According to HSE06 on r²SCAN geometries, an O atom (bonded to 2 In and 2 Zn; 3.08 Å from the defect) at an O vacancy (charge 0; the missing O was bonded to 4 Zn; nearest metals Zn at 1.5 Å, Zn at 1.8 Å, Zn at 2.0 Å, Zn at 2.4 Å and Zn at 3.2 Å) in amorphous oxide of In and Zn in the atomic ratio 1:5 (remark: such values missed their lab check; a learned potential made the glass; the sign means little, as η is near 1) has an electric quadrupole coupling constant C_Q of the O-17 nucleus of -2.89 MHz.

At the LAK on r²SCAN geometries level, an O atom (bonded to 1 In, 1 Ga and 1 Zn at 1.83 to 2.10 Å) in In-Ga-Zn oxide (amorphous, 1:1:2 metal atomic ratio) (pristine, quenched model 2) (remark: such values missed their lab check; a learned potential made the glass; the sign means little, as η is near 1) shows an electric quadrupole coupling constant C_Q of the O-17 nucleus of -3.61 MHz.

At the HSE06 on r²SCAN geometries level, an O atom (bonded to 1 In and 3 Zn at 1.89 to 2.14 Å) in amorphous InGaZnO4 (cooled at 270 K/ps) (defect-free, quenched sample 4) (remark: such values missed their lab check; a learned potential made the glass; the sign means little, as η is near 1) shows an electric quadrupole coupling constant C_Q of the O-17 nucleus of 1.38 MHz.

According to DFT-r2SCAN, an O atom (bonded to 2 Ga and 1 Zn; 2.78 Å from the defect) at interstitial H (charge -1; as H on metal; nearest metals Ga at 1.6 Å, Ga at 2.1 Å, Ga at 3.0 Å, Ga at 3.1 Å and Zn at 3.3 Å) in amorphous oxide of Ga and Zn in the atomic ratio 5:1 (remark: such values missed their lab check; a learned potential made the glass; usually not the lowest form at this charge; includes a lasting rearrangement of the glass) has an electric quadrupole coupling constant C_Q of the O-17 nucleus of 5.19 MHz and an electric-field-gradient (EFG) asymmetry η of 0.30.

At the HSE06 on r²SCAN geometries level, an O atom (bonded to 1 Ga and 3 Zn; 2.75 Å from the defect) at interstitial H (charge -1; as H on metal; nearest metals Zn at 1.6 Å, Zn at 2.7 Å, Zn at 2.8 Å, Zn at 3.0 Å and Zn at 3.2 Å) in amorphous oxide of Ga and Zn in the atomic ratio 1:5 (remark: such values missed their lab check; a learned potential made the glass; usually not the lowest form at this charge; includes a lasting rearrangement of the glass) shows an electric quadrupole coupling constant C_Q of the O-17 nucleus of 2.33 MHz.

At the LAK on r²SCAN geometries level, an O atom (bonded to 1 In, 1 Ga and 1 Zn at 1.84 to 2.06 Å) in In-Ga-Zn oxide (amorphous, 2:1:1 metal atomic ratio) (pristine, quenched model 7) (remark: such values missed their lab check; a learned potential made the glass) shows an electric quadrupole coupling constant C_Q of the O-17 nucleus of 5.61 MHz.

According to r²SCAN with semicore states, an O atom (bonded to 3 Ga at 1.83 to 1.96 Å) in amorphous Ga2O3 (defect-free, quenched sample 1) (remark: such values missed their lab check; a learned potential made the glass) has an electric quadrupole coupling constant C_Q of the O-17 nucleus of 5.75 MHz.

According to HSE06 on r²SCAN geometries, an O atom (bonded to 2 Ga and 1 Zn; 3.28 Å from the defect) (the lower in coupling of 2 such) at interstitial H (charge -1; as a hydroxyl; nearest metals Ga at 2.4 Å, Zn at 2.5 Å, Zn at 2.5 Å, Ga at 2.8 Å and In at 3.0 Å) in In-Ga-Zn oxide (amorphous, 1:4:1 metal atomic ratio) (remark: such values missed their lab check; a learned potential made the glass; it may ionize in a larger cell; metals trap two of the electrons, and in HSE06 such forms are almost never as stable as charge +1; the sign means little, as η is near 1) has an electric quadrupole coupling constant C_Q of the O-17 nucleus of -4.56 MHz.

At the HSE06 on r²SCAN geometries level, an O atom (bonded to 4 In; 3.94 Å from the defect) at interstitial H (charge -1; as H on metal; nearest metals In at 1.9 Å, In at 2.3 Å, In at 2.9 Å, Ga at 3.1 Å and Ga at 3.4 Å) in amorphous In-Ga-Zn oxide (In:Ga:Zn = 10:1:1) (remark: such values missed their lab check; a learned potential made the glass; usually not the lowest form at this charge) shows an electric quadrupole coupling constant C_Q of the O-17 nucleus of 1.58 MHz.

At the HSE06 on r²SCAN geometries level, an O atom (bonded to 2 In and 2 Zn; 3.13 Å from the defect) at an O vacancy holding one H (charge -1; as H on metal; the missing O was bonded to 1 Ga and 2 Zn; nearest metals Zn at 2.0 Å, Zn at 2.0 Å, Ga at 2.1 Å, In at 2.6 Å and Ga at 3.3 Å) in In-Ga-Zn oxide (amorphous, 5:1:3 metal atomic ratio) (remark: such values missed their lab check; a learned potential made the glass; metals trap two of the electrons, and in HSE06 such forms are almost never as stable as charge +1; the sign means little, as η is near 1) shows an electric quadrupole coupling constant C_Q of the O-17 nucleus of -3.67 MHz.

According to LAK on r²SCAN geometries, an O atom (bonded to 2 Ga and 1 Zn; 2.86 Å from the defect) at an O vacancy holding two H (charge +2; as one H on metal and a hydroxyl; the missing O was bonded to 1 Ga and 3 Zn; nearest metals Ga at 1.7 Å, Zn at 2.0 Å, Zn at 2.1 Å, Zn at 2.4 Å and Ga at 3.3 Å) in amorphous In-Ga-Zn oxide (In:Ga:Zn = 1:3:6) (remark: such values missed their lab check; a learned potential made the glass; includes a lasting rearrangement of the glass) has an electric quadrupole coupling constant C_Q of the O-17 nucleus of 4.73 MHz.

According to HSE06 on r²SCAN geometries, an O atom (bonded to 2 In and 1 Zn at 1.94 to 2.14 Å) in In-Ga-Zn oxide (amorphous, 3:1:1 metal atomic ratio) (pristine, quenched model 1) (remark: such values missed their lab check; a learned potential made the glass) has an electric quadrupole coupling constant C_Q of the O-17 nucleus of -5.33 MHz.

According to HSE06 on r²SCAN geometries, an O atom (bonded to 3 In and 1 Ga; 3.23 Å from the defect) at interstitial H (charge -1; as a hydroxyl; nearest metals In at 2.6 Å, In at 2.6 Å, In at 2.7 Å, Ga at 2.8 Å and Ga at 2.9 Å) in amorphous oxide of In and Ga in the atomic ratio 3:1 (remark: such values missed their lab check; a learned potential made the glass; it may ionize in a larger cell; metals trap two of the electrons, and in HSE06 such forms are almost never as stable as charge +1) has an electric quadrupole coupling constant C_Q of the O-17 nucleus of 3.92 MHz.

At the LAK on r²SCAN geometries level, an O atom (bonded to 1 In, 1 Ga and 1 Zn; 3.91 Å from the defect) at interstitial H (charge -1; as a hydroxyl; nearest metals Ga at 2.5 Å, Zn at 2.5 Å, Ga at 2.6 Å, In at 3.0 Å and Zn at 3.4 Å) in In-Ga-Zn oxide (amorphous, 1:3:2 metal atomic ratio) (remark: such values missed their lab check; a learned potential made the glass; metals trap two of the electrons, and in HSE06 such forms are almost never as stable as charge +1) shows an electric quadrupole coupling constant C_Q of the O-17 nucleus of 4.80 MHz.

According to DFT-r2SCAN, an O atom (bonded to 2 In and 2 Zn at 1.92 to 2.18 Å) (the higher in coupling of 2 such) in amorphous oxide of In and Zn in the atomic ratio 1:3 (pristine, quenched model 1) (remark: such values missed their lab check; a learned potential made the glass) has an electric quadrupole coupling constant C_Q of the O-17 nucleus of 1.66 MHz and an electric-field-gradient (EFG) asymmetry η of 0.36.

At the DFT-r2SCAN level, an O atom (bonded to 2 In, 1 Ga and 1 Zn at 1.98 to 2.27 Å) in amorphous In-Ga-Zn oxide (In:Ga:Zn = 2:3:1) (defect-free, quenched sample 2) (remark: such values missed their lab check; a learned potential made the glass) shows an electric quadrupole coupling constant C_Q of the O-17 nucleus of 2.12 MHz and an electric-field-gradient (EFG) asymmetry η of 0.60.

According to DFT-r2SCAN, an O atom (bonded to 1 In and 2 Zn; 2.78 Å from the defect) at an O vacancy (charge 0; the missing O was bonded to 1 Ga and 3 Zn; nearest metals Zn at 1.5 Å, Zn at 1.6 Å, Zn at 1.6 Å, Ga at 2.7 Å and In at 3.5 Å) in In-Ga-Zn oxide (amorphous, 1:2:1 metal atomic ratio) (remark: such values missed their lab check; a learned potential made the glass) has an electric quadrupole coupling constant C_Q of the O-17 nucleus of 4.86 MHz and an electric-field-gradient (EFG) asymmetry η of 0.38.

At the r²SCAN with semicore states level, an O atom (bonded to 2 In and 2 Ga at 2.07 to 2.23 Å) in amorphous oxide of In and Ga in the atomic ratio 1:2 (pristine, quenched model 2) (remark: such values missed their lab check; a learned potential made the glass; the sign means little, as η is near 1) shows an electric quadrupole coupling constant C_Q of the O-17 nucleus of 1.88 MHz.

According to r²SCAN with semicore states, an O atom (bonded to 1 In and 3 Zn at 1.92 to 2.12 Å) in In-Ga-Zn oxide (amorphous, 5:1:6 metal atomic ratio) (pristine, quenched model 4) (remark: such values missed their lab check; a learned potential made the glass) has an electric quadrupole coupling constant C_Q of the O-17 nucleus of -2.36 MHz.

At the DFT-r2SCAN level, an O atom (bonded to 1 In and 2 Zn; 2.86 Å from the defect) at an O vacancy holding two H (charge 0; as two H on metals; the missing O was bonded to 3 In; nearest metals In at 2.0 Å, In at 2.2 Å, In at 2.3 Å, Ga at 3.0 Å and Zn at 3.1 Å) in amorphous In-Ga-Zn oxide (In:Ga:Zn = 4:2:3) (remark: such values missed their lab check; a learned potential made the glass) shows an electric quadrupole coupling constant C_Q of the O-17 nucleus of 4.40 MHz and an electric-field-gradient (EFG) asymmetry η of 0.48.

At the LAK on r²SCAN geometries level, an O atom (bonded to 2 Ga and 1 Zn; 2.69 Å from the defect) at interstitial H (charge -1; as H on metal; nearest metals Zn at 1.7 Å, Zn at 1.9 Å, Ga at 2.4 Å, Ga at 3.2 Å and Zn at 3.3 Å) in amorphous oxide of Ga and Zn in the atomic ratio 1:1 (remark: such values missed their lab check; a learned potential made the glass; usually not the lowest form at this charge) shows an electric quadrupole coupling constant C_Q of the O-17 nucleus of 4.29 MHz.

At the DFT-r2SCAN level, an O atom (bonded to 3 In; 2.54 Å from the defect) at an O vacancy holding one H (charge -1; as H on metal; the missing O was bonded to 2 In and 2 Ga; nearest metals Ga at 1.8 Å, Ga at 2.2 Å, In at 2.3 Å, In at 2.3 Å and Ga at 3.4 Å) in amorphous In-Ga-Zn oxide (In:Ga:Zn = 4:1:1) (remark: such values missed their lab check; a learned potential made the glass; the structure isn't a minimum in HSE06; it may ionize in a larger cell; metals trap two of the electrons, and in HSE06 such forms are almost never as stable as charge +1) shows an electric quadrupole coupling constant C_Q of the O-17 nucleus of 4.80 MHz and an electric-field-gradient (EFG) asymmetry η of 0.18.